transition-state theory on optB88-vdW//r2SCAN+rVV10 predicts that the reaction O-H* + Hf(NMe2)4 → O-Hf(NMe2)3* + HNMe2 (Hf(NMe2)4 = tetrakis(dimethylamido)hafnium) at a full inhibitor layer of 1-octanethiol (bound by OctSH + OH* → C8H17S* + H2O; 4.2 per nm²) on amorphous HfO2 with 6.7 OH/nm² (at a gas pressure of 10 Pa, in a 1.19 nm² simulation cell) (remark: not checked against measurements; from a constrained structure, not a true saddle; one patch of a glass that a learned potential made; with estimated vibrations) has a log10 of the first-order rate constant for reaction of the adsorbed species, in s⁻¹, at 250 °C of -42.5.
transition-state theory on optB88-vdW//r2SCAN+rVV10 gives (cyclopentadienyl)tris(dimethylamido)hafnium adsorbed on a full inhibitor layer of octylphosphonic acid (bound by OctPO3H2 + OH* → PC8H18O3* + H2O; 4.1 per nm²), less one molecule per cell, on amorphous SiO2 with 4.1 OH per nm² (1.45 nm² cell, gas at 10 Pa) (remark: not checked against measurements; one patch of a glass that a learned potential made; the reference layer relaxed to a lower form; the slab has a lower form; with estimated vibrations) a log10(θ) at adsorption-desorption equilibrium for the intact molecule, 250 °C, reactions ignored of -4.8.